First-principles data

Compound  Case  Theory  Remark  Result
Tm-doped polar orthorhombic HfO2 (Pca2₁) with Tm on 12.5% of cation sites and charge-compensating vacancies on 3.12% of O sites  zero stress, one Hf28Tm4O62 SQS supercell, best unconstrained minimum-energy path found for switching 32 f.u.  HSE06 on r²SCAN+rVV10 geometries  4f levels left out  calculated electronic band gap (at the transition state) 5.67 eV
ZnO:Na,B (4.17 and 4.17 cat%, respectively), layered hexagonal structure with the layers fixed flat  relaxed lattice parameters and positions (zero stress), one Zn44Na2B2O48 SQS, no configurational averaging  DFT-LDA  the same calculation in HSE06 missed its lab check  calculated electronic band gap (counting any defect levels) 1.04 eV
N-doped m-HfO2 (P21/c), 3.12% of anion sites substituted, with 1.56% compensating O vacancies  sharing the in-plane lattice of the polar phase's (111) film at -2% biaxial strain, in the orientation where its own energy is lowest, Hf32O61N2 computational cell  r2SCAN meta-GGA  not checked against measurements; the monoclinic phase is strongly distorted  calculated electronic band gap (counting any defect levels) 3.86 eV
monoclinic HfO2, space group P21/c, doped with neodymium (6.25% of cation sites) and containing 1.56% compensating oxygen vacancies  film constrained in plane to the (001) net of the polar phase, biaxially strained by 0%, own lowest-energy orientation, alloy modeled by one Hf30Nd2O63 SQS  r2SCAN meta-GGA  not checked against measurements; 4f levels left out  calculated electronic band gap (counting any defect levels) 4.09 eV